formula; symmetry; method; volume per atom [A^3/atom]
Cu2PuCl8; P-1; r2SCAN+rVV10; 24.6
Fe1 Mg1 P2 Ru1; I-4m2, #119; r²SCAN; 13.9
Ca1 Ga3 Pd2; P6/mmm, #191; r²SCAN; 17.7
Bi1 Rh2 Sn1; P21/c, #14; r²SCAN; 19.6
Zr2Zn2C; R-3m; r²SCAN; 16.6
Se6 Tl3 U2 V1; C2/m, #12; r2SCAN+rVV10; 27.8
Al4 Ni1 Y1; Cmcm, #63; r²SCAN; 17.0
CsBaLaCl6; P-31c; r2SCAN+rVV10; 39.2
Br3 H4 N1 V1; P63, #173; r2SCAN+U+rVV10; 16.6
K2 O7 Pu2; P21/m, #11; r2SCAN+U; 16.0
Al1 Cu1 Pd1; Cmcm, #63; r²SCAN; 13.3
Ac3 Ce1 O6; R-3, #148; r2SCAN+U; 19.9